{"compound": "KMnGa2As", "space_group": "P4/nmm", "method": "r2SCAN meta-GGA", "volume [Å³/atom]": 21}
{"compound": "Na3Fe4O7", "space_group": "P1", "method": "r2SCAN+U", "computed band gap [eV]": 1.6}
{"compound": "CuAlTe2", "space_group": "I-42d", "method": "HISS", "computed band gap by HISS [eV]": 2.56, "computed excess of the least direct gap over the band gap by HISS [eV]": 0.01, "measured": "band gap = 2.06 eV"}
{"compound": "Cs2K3NaP2", "space_group": "P-6m2", "method": "r2SCAN meta-GGA", "magnetic moment [μB/atom]": 0.0}
{"compound": "KInI2", "space_group": "R-3m", "method": "r2SCAN meta-GGA", "magnetic moment [μB/atom]": 0.0}
{"compound": "ScSbSe2S", "space_group": "Pnma", "method": "r2SCAN+rVV10", "formation energy [eV/atom]": -1.1}
{"compound": "Cs2SrBr2Cl2", "space_group": "I212121", "method": "r2SCAN+rVV10", "computed band gap [eV]": 4.6}
{"compound": "Cs3LaBr6", "space_group": "C2/c", "method": "r2SCAN+rVV10", "volume [Å³/atom]": 41}
{"compound": "NiFeF7", "space_group": "P-1", "method": "r2SCAN meta-GGA", "computed band gap [eV]": 0.7}
{"compound": "CsCl-type LuCd", "space_group": "Pm-3m", "method": "r2SCAN meta-GGA", "formation energy [eV/atom]": -0.3}
{"compound": "CoPtF6", "space_group": "R-3", "method": "HSE06 hybrid DFT", "formation energy [eV/atom]": -1.9}
{"compound": "Se8IBr", "space_group": "P1", "method": "r2SCAN+rVV10", "formation energy [eV/atom]": 0.0}
{"compound": "AgScP2S6", "space_group": "P-31c", "method": "r2SCAN meta-GGA", "formation energy [eV/atom]": -0.8}
{"compound": "BaAcPaTiO6", "space_group": "R3", "method": "r2SCAN meta-GGA", "volume [Å³/atom]": 15}
{"compound": "Li6O(CO3)2", "space_group": "Immm", "method": "r2SCAN meta-GGA", "computed least direct gap [eV]": 5.49}
{"compound": "Ca2Bi2TeCl5", "space_group": "P-3m1", "method": "r2SCAN+rVV10", "formation energy [eV/atom]": -1.9}